In2Ge2ScGaTe6 (C2) by MACE-MPA-0 (machine-learned potential) -> V/N 29.5 Å^3/atom
orthorhombic LuScN2 (Cmmm, no. 65) by DFT (r2SCAN) -> V/N 12.4 Å^3/atom